Computed values

formula, symmetry, system, method, remark, Bader charge of the Li atom in charge state +3 [e], Bader charge of the Li atom in charge state +2 [e], Bader charge of the Li atom in charge state +1 [e]
rhombohedral YOF, "R3̄m, No. 166", Li dopant on an Y site, DFT-r2SCAN, this charge state isn't settled, 0.92, 0.91, 0.92